Computed values

We ran HSEsol on Ta₆C₅ (No. 12) and found that its density of electronic states g(E) within roughly 0.4 eV on either side of the Fermi level is 0.266 states/eV per atom. When Pb₅Sn₃ (No. 215) is calculated with revTPSS, the density of electronic states g(E) within roughly 0.4 eV on either side of the Fermi level is 0.228 states/eV per atom and the mixing enthalpy (reference states: Sn and Pb, both in space group Fd3̄m) is 34.98 meV per atom. We ran HSE06 on Ba2CdIn (Immm) and found that its density of electronic states g(E) within roughly 0.4 eV on either side of the Fermi level is 0.629 states/eV per atom. We ran vdW-DF-cx on Nb3WO8 (Pm-3m) (+0.8% uniaxial strain along [111]) and found that its density of electronic states g(E) within roughly 0.4 eV on either side of the Fermi level is 1.068 states/eV per atom, its E_strain is 0.210 meV per atom and its uniaxial stress (tension positive) is 1.098 GPa. We ran SOGGA11 on ordered Sn₀.₄Ge₀.₆ (No. 44) and found that its density of electronic states g(E) within roughly 0.4 eV on either side of the Fermi level is 0.168 states/eV per atom. We ran PBEsol on CrCo2 (Fmmm) (remark: doubtful: it relaxed to a cell whose proportions differ from the given one's by over 8%) and found that its density of electronic states g(E) within roughly 0.4 eV on either side of the Fermi level is 1.480 states/eV per atom, its isotropic shear modulus μ (Hill approximation) is 137.1 GPa, its polycrystalline Young's modulus (Hill) is 354.7 GPa, its ω_max(Γ) of the simulation cell is 310.9 cm^-1, its ν_VRH is 0.294 and its longitudinal sound speed in the polycrystalline material is 7.162 km/s. When Al₆Pt₄RhCu (No. 139) is calculated with r2SCAN, the density of electronic states g(E) within roughly 0.4 eV on either side of the Fermi level is 0.316 states/eV per atom. When AuNb (No. 123) is calculated with vdW-DF-C09, the density of electronic states g(E) within roughly 0.4 eV on either side of the Fermi level is 0.869 states/eV per atom. We ran LDA on titanium disulphide (No. 205) and found that its density of electronic states g(E) within roughly 0.4 eV on either side of the Fermi level is 0.722 states/eV per atom. When Pd₃CaSr₂Si₆ (No. 12) (same cell size and shape as Sr₂CaNi₃Si₆) is calculated with r2SCAN, the density of electronic states g(E) within roughly 0.4 eV on either side of the Fermi level is 0.260 states/eV per atom. When Zn₂Zr₃HfN₂ (No. 8) is calculated with r2SCAN, the density of electronic states g(E) within roughly 0.4 eV on either side of the Fermi level is 0.408 states/eV per atom, the ω_max(Γ) of the simulation cell is 545.5 cm^-1 and the ΔE_mix vs. R3̄m Hf₂ZnN and R3̄m Zr₂ZnN is -5.572 meV per atom. We ran r2SCAN on Ta4Nb4NiPd3 (I4mm) and found that its density of electronic states g(E) within roughly 0.4 eV on either side of the Fermi level is 0.758 states/eV per atom. When AgCd₃Ta₆ (No. 38) is calculated with HSE06, the density of electronic states g(E) within roughly 0.4 eV on either side of the Fermi level is 0.395 states/eV per atom. When Zn₃RuCa₂ (No. 166) is calculated with optPBE-vdW, the density of electronic states g(E) within roughly 0.4 eV on either side of the Fermi level is 0.534 states/eV per atom. We ran PBEsol on MnCa₂N₂ (No. 12) (remark: not the ground state) and found that its density of electronic states g(E) within roughly 0.4 eV on either side of the Fermi level is 0.503 states/eV per atom, its spin polarisation of the electronic states near the Fermi level is 33.86 %, its ω_max(Γ) of the simulation cell is 711.8 cm^-1 and its largest local spin magnetic moment μ_spin is 0.755 μB. When WTe₃Se₈ (No. 166) (at a pressure of 4 GPa) is calculated with LDA, the density of electronic states g(E) within roughly 0.4 eV on either side of the Fermi level is 0.395 states/eV per atom. We ran LDA on In₅GaAs₂Bi₄ (No. 5) and found that its density of electronic states g(E) within roughly 0.4 eV on either side of the Fermi level is 0.094 states/eV per atom. When Ni₄Co₄AsP₃ (No. 107) is calculated with WC (remark: doubtful: the average over energy may be far from the value at the Fermi level itself, and can even change the other way), the density of electronic states g(E) within roughly 0.4 eV on either side of the Fermi level is 0.399 states/eV per atom. When 1T-platinum(IV) selenide is calculated with LDA, the density of electronic states g(E) within roughly 0.4 eV on either side of the Fermi level is 0.260 states/eV per atom and the ω_max(Γ) of the simulation cell is 218.5 cm^-1. When IrNb₅ (No. 10) is calculated with HSE12s, the density of electronic states g(E) within roughly 0.4 eV on either side of the Fermi level is 0.626 states/eV per atom. We ran PBEsol on ZnAu (No. 129) and found that its density of electronic states g(E) within roughly 0.4 eV on either side of the Fermi level is 0.313 states/eV per atom. When cobalt monogermanide (No. 62) is calculated with LDA, the density of electronic states g(E) within roughly 0.4 eV on either side of the Fermi level is 0.811 states/eV per atom. We ran rev-vdW-DF2 on HfGe (No. 11) and found that its density of electronic states g(E) within roughly 0.4 eV on either side of the Fermi level is 0.357 states/eV per atom. We ran r2SCAN on PtSn₂NbSe₈ (No. 10) and found that its density of electronic states g(E) within roughly 0.4 eV on either side of the Fermi level is 0.298 states/eV per atom. When YSm₃O₄Br₄ (No. 107) is calculated with PBEsol, the density of electronic states g(E) within roughly 0.4 eV on either side of the Fermi level is 1.604 states/eV per atom, the spin polarisation of the electronic states near the Fermi level is 100 %, the largest local spin magnetic moment μ_spin is 4.956 μB and the ΔE_mix vs. P4/nmm SmOBr and P4/nmm YOBr is 11.57 meV per atom. When Al₈CoTi₂ (No. 123) is calculated with OFR2, the density of electronic states g(E) within roughly 0.4 eV on either side of the Fermi level is 0.454 states/eV per atom. We ran PBEsol on AlPt₂Lu₂ (No. 12) and found that its density of electronic states g(E) within roughly 0.4 eV on either side of the Fermi level is 0.632 states/eV per atom. We ran PBEsol on Ni₂Ta (No. 63) (same cell size and shape as TaPt₂) and found that its density of electronic states g(E) within roughly 0.4 eV on either side of the Fermi level is 0.547 states/eV per atom and its ω_max(Γ) of the simulation cell is 180.5 cm^-1. We ran HSE06 on Ga₂InMg₉ (No. 123) and found that its density of electronic states g(E) within roughly 0.4 eV on either side of the Fermi level is 0.332 states/eV per atom. We ran HSE06 on GaCd₂Pd (No. 69) and found that its density of electronic states g(E) within roughly 0.4 eV on either side of the Fermi level is 0.263 states/eV per atom and its ω_max(Γ) of the simulation cell is 186.7 cm^-1. When Al₂Ru (No. 123) is calculated with PBEsol, the density of electronic states g(E) within roughly 0.4 eV on either side of the Fermi level is 0.400 states/eV per atom and the ω_max(Γ) of the simulation cell is 415.1 cm^-1. We ran r2SCAN+SOC on AlAuTi (No. 63) and found that its density of electronic states g(E) within roughly 0.4 eV on either side of the Fermi level is 0.764 states/eV per atom.